formula  system  method  remark  log10 of the rate constant of the forward reaction in s⁻¹ at 200 °C  log10 of the rate constant of the forward reaction in s⁻¹ at 300 °C  log10 of the rate constant of the forward reaction in s⁻¹ at 400 °C  log10 of the reverse reaction rate per site in s⁻¹ at unit coverages and 300 °C  log10 of the reactive sticking coefficient at 300 °C, neglecting site blocking by the layer
dissociation of adsorbed H2 into 2 H adatoms on Ir(111) with CO preadsorbed at 5.8 nm⁻²  slab cell with a surface area of 1.03 nm²  harmonic transition-state theory on RPBE//rev-vdW-DF2  the saddle is mainly another motion than the bond's breaking  9.3  9.8  10.1  7.7  -3.5